DFT results

Compound, System, Theory, Remark, Shortest bond length Zr-O [Å], Longest bond length Zr-O [Å], Bond length Zr-O (to the adsorbate) [Å]
hydroxylated (1̄11) surface of monoclinic ZrO₂ with 4.5 bridging OH groups per nm², "surface Zr atom (bonded to 6 O, and to O of the adsorbate; 1.6 Å below the adsorbate-free surface's top heavy atom; one of 2 alike) beside intact adsorbed Si(nPr)(OMe)3, coverage 0.75 per nm²", r2SCAN+rVV10, a bond of the surface opens, 2.04, 2.28, 2.26